Na2Ga2SSe3 (C2), neutral Na vacancy, 48-atom cell by HSE → calculated largest eigenvalue gap in the neighborhood of the Fermi level 3.026 eV, calculated HOMO-LUMO gap 0.000 eV